Calculated properties

Q: What does DFT-LDA give for Mg4Cu4AsP3 [I4mm] (remark: doubtful: it includes the strain energy of another functional's geometry)?
A: The ΔE_mix vs. P4/nmm MgCuAs and P4/nmm MgCuP is 3.931 meV/atom.